Calculated properties

At the GGA-PBEsol level, GeSi7C8 (P3m1) (+1% uniaxial strain along [0001]) shows a conduction-band effective mass of 0.36 m0.
According to optB88-vdW, monoclinic WZnSr2O6 (-1.5% uniaxial strain parallel to [010]) has a calculated minimum direct band gap of 3.240 eV.